| compound | symmetry | theory | remark | result |
|---|---|---|---|---|
| Zr5Al3C | P63/mcm | DFT-r2SCAN | - | real part of the dielectric constant at a wavelength of 633 nm -0.58; imaginary part of the dielectric constant at a wavelength of 633 nm 19 |
| Ba4GdTc3O12 | #12 | DFT-r2SCAN | - | Ba 5p electron count per atom (filled states) 5.9; occupied Ba 5p band center relative to the Fermi level -12.41 eV; Gd 5d electron count per atom (filled states) 1.3; occupied Gd 5d band center relative to the Fermi level -4.02 eV; Gd 4f electron count per atom (filled states) 7.1; occupied Gd 4f band center relative to the Fermi level -3.22 eV |
| RaMg2Sb2 | #164 | r²SCAN+rVV10 | - | avg. Bader vol. (Ra) 33.9 Å^3; avg. Bader vol. (Mg) 8.1 Å^3; avg. Bader vol. (Sb) 58.5 Å^3 |
| TiNbN2 | P4/mmm | DFT-r2SCAN | - | shear modulus μ 173 GPa; elastic modulus (E) 437 GPa; lateral contraction ratio ν 0.27; mass per unit volume 6.90 g/cm³; hydrostatic bulk modulus 312 GPa; universal elastic anisotropy (AU) 0.59 |
| CsAg3S2 | #12 | r²SCAN shifted to the HSE06 gap | - | refractive index n for 589 nm light polarised nearly normal to the b–c plane 2.66; index of refraction for b-polarized light (589 nm) 2.68; n(589 nm) at 3° from c 2.80 |
| La5Ru2Sb | I4/mcm | DFT-r2SCAN | - | reflectivity (450 nm) 51 %; reflectivity (550 nm) 54 %; reflectivity (633 nm) 53 %; reflectivity (650 nm) 54 % |
| CaRuIrC2 | #119 | DFT-r2SCAN | - | lightness in the CIE L*a*b* color space 69; CIELAB a* (+ red, − green) -3; b* value 7; chroma (C*ab) 7 |
| Y2Ni12As7 | P-6 | DFT-r2SCAN | - | incompressibility 159 GPa |
| L10 FeNi | #123 | DFT-r2SCAN | - | Fe 3d electron count per atom (filled states) 6.7; occupied Fe 3d band center relative to the Fermi level -2.99 eV; Ni 3d electron count per atom (filled states) 8.8; occupied Ni 3d band center relative to the Fermi level -2.33 eV |
| BiPtSe | P3m1 | DFT-r2SCAN | - | unscreened free-carrier plasma energy ħω_p 5.55 eV; minimum unscreened plasma energy over polarizations 4.53 eV; energy of the lowest plasmon mode 9.28 eV; solar energy absorption of an opaque layer 40 %; luminous transmittance of a 10 nm thick film 22 %; spectral width of the indefinite-permittivity range 0.00 eV |
| Y2Pd3Zn | P63/mmc | DFT-r2SCAN | - | mean Bader effective charge QB of Y 1.60 e; mean Bader effective charge QB of Pd -1.05 e; mean Bader effective charge QB of Zn -0.04 e |
| Sr3Rh7B2 | #166 | DFT-r2SCAN | - | small-sphere absorption in water over the 400–700 nm range 24 μm²/μm³; small-sphere absorption in water over the 700–1350 nm range 4.3 μm²/μm³ |
| Rb4PuO5 | #79 | r²SCAN+U | - | energy above the convex hull 23 meV/atom; mass per unit volume 5.29 g/cm³ |
| Cs2Ga6Ge3S14 | #164 | r²SCAN+rVV10 | - | centroid of the occupied Ge 4s PDOS (E_VBM = 0) -8.33 eV; Ge 4p electron count per atom (filled states) 2.1; S 3p electron count per atom (filled states) 4.6; centroid of the occupied S 3p PDOS (E_VBM = 0) -3.00 eV |
| C14H12Cl2OS | #1 | r²SCAN+rVV10 | - | S 3p electron count per atom (filled states) 2.7; centroid of the occupied S 3p PDOS (E_VBM = 0) -4.70 eV; Cl 3p electron count per atom (filled states) 5.1; centroid of the occupied Cl 3p PDOS (E_VBM = 0) -2.97 eV |
| MgInVCl6 | #5 | r²SCAN+U+rVV10 | - | Vzz at the Mg nucleus 0.20 ×10²¹ V/m²; asymmetry parameter of the electric field gradient at Mg 0.51; magnitude of e²qQ/h at the Mg site 0.986 MHz; frequency of the uppermost Mg NQR line 0.283 MHz; Vzz at the In nucleus -2.13 ×10²¹ V/m²; asymmetry parameter of the electric field gradient at In 0.28 |
| HfPdZn4 | #191 | DFT-r2SCAN | - | spectral width of the indefinite-permittivity range 0.00 eV; mean ε2 over 800–2500 nm (interband only, no Drude term) 40 |
| Co3Zn | #123 | DFT-r2SCAN | metallic, and in good metals electrons carry most of the heat | bulk modulus divided by modulus of rigidity 2.03; longitudinal sound velocity vL 5.78 km s⁻¹; transverse speed of sound 3.15 km s⁻¹; average elastic wave velocity vm 3.52 km s⁻¹; TD 465 K; minimum lattice thermal conductivity κ_min 1.3 W/m-K |
| La4NiPt3 | #25 | DFT-r2SCAN | - | incompressibility 81 GPa |
| Fe7Co2 | #164 | DFT-r2SCAN | - | 11 component of the elastic stiffness tensor in Voigt notation 342 GPa; 12 component of the elastic stiffness tensor in Voigt notation 133 GPa; 13 component of the elastic stiffness tensor in Voigt notation 109 GPa; 33 component of the elastic stiffness tensor in Voigt notation 370 GPa; 44 component of the elastic stiffness tensor in Voigt notation 90.4 GPa; 14 component of the elastic stiffness tensor in Voigt notation -27.5 GPa |
| MnNiAu | #44 | DFT-r2SCAN | - | magnitude of the Mn spin magnetic moment with spin-orbit coupling 3.85 μ_B; magnitude of the Ni spin magnetic moment with spin-orbit coupling 0.65 μ_B |
| Ba2Ti3S8 | #12 | DFT-HSE06 | - | computed VBM–CBM gap 1.58 eV |
| VCrP2 | P-3m1 | DFT-r2SCAN | metallic, and in good metals electrons carry most of the heat | bulk modulus divided by modulus of rigidity 1.15; longitudinal sound velocity vL 7.27 km s⁻¹; transverse speed of sound 4.61 km s⁻¹; average elastic wave velocity vm 5.07 km s⁻¹; TD 624 K; minimum lattice thermal conductivity κ_min 1.6 W/m-K |
| PtSnSe | #29 | r²SCAN shifted to the HSE06 gap | - | na(589 nm) 4.81; index of refraction for b-polarized light (589 nm) 5.05; c-axis refractive index at 589 nm 4.85 |